First-principles data

| Crystal | System | Functional | Result |
|---|---|---|---|
| first transition state in the aqueous oxidation of the Si-C bond of SiF3-CH2SiH3 (a cluster model of SiC or SiCO) by peracetic acid | 3 further explicit waters, etchant at 1 mol/L, multistep oxidation; at this point: 2 Si-O bonds form and H transfer | B3LYP-D4/C-PCM | Si–C(leaving group) distance 1.876 Å; magnitude of the imaginary wavenumber 51 cm^-1 |
| the intermediate in the aqueous cleavage of the Si-C bond of Si(OH)3-CH2Si(OH)3 (a cluster model of SiC or SiCO) by HF2⁻ | 3 further explicit waters, etchant at 1 mol/L, associative path; at this point: adduct | B3LYP-D4/C-PCM | Si–C(leaving group) distance 1.876 Å; new Si–F bond length 1.790 Å; bond angle between the newly attached and departing groups 92 ° |
| second transition state in the aqueous cleavage of the Si-C bond of Si(OH)F2-CH3 (a cluster model of a low-k organosilicate) by OH⁻ with N(CH3)4⁺ | 3 further explicit waters, etchant at 1 mol/L, its parts already together, associative path; at this point: Si-C breaks and H transfer | B3LYP-D4/C-PCM | Si–C(leaving group) distance 2.435 Å; magnitude of the imaginary wavenumber 1403 cm^-1 |
| the reactant complex of the gas-phase protolysis Si(CH3)(OH)3 + H2O → Si(OH)4 + CH4 | singlet | ωB97X-D3(BJ) | Si–C separation for the bond that undergoes scission in the reaction 1.85 Å; Mayer bond order for the silicon–carbon bond that undergoes cleavage in the reaction 1.16; H–O separation for the bond that undergoes scission in the reaction 0.97 Å; Mayer bond order for the hydrogen–oxygen bond that undergoes cleavage in the reaction 0.97; r(Si–O) for the bond made in the reaction 3.48 Å; silicon-oxygen bond order from Mayer analysis for the bond that the reaction forms 0.00 |
| first transition state in the aqueous cleavage of the Si-C bond of Si(OH)3-CH3 (a cluster model of a low-k organosilicate) by acid hydrolysis with H3O⁺ | 1 further explicit water, etchant at 1 mol/L, dissociative path; at this point: Si-C breaks and H transfer | B3LYP-D4/C-PCM | Si–C(leaving group) distance 1.976 Å; magnitude of the imaginary wavenumber 669 cm^-1 |